First-principles data

When Hf(MeCp)2Me(OMe) adsorbed on bare β-Mo2N(001) (coverage 0.69 per nm², intact) is calculated with vdW-DF2 (remark: partly dissociated, with a bond stretched by over 18%; the surface is metastable, as it has a lower form), the shortest bond from adsorbate Hf to surface Mo is 3.02 Å.
We ran r2SCAN-D4/SMD//B3LYP-D4 on the B(NH2)(OH)–NHB(NH2)2 cluster model of boron nitride with its B–N bond cleaved by H3PO4 in aqueous solution (associative alternative to the lowest reaction path identified, at 1 M etchant with 3 more explicit waters) (remark: this method missed its lab check) and found that its Δ‡G at 25 °C (greatest increase from the reactants or any preceding local minimum) is 41.8 kJ/mol.